DFT results

We ran DFT (LDA) on SeS3 [Im-3m, #229] and found that its compression modulus is 98 GPa.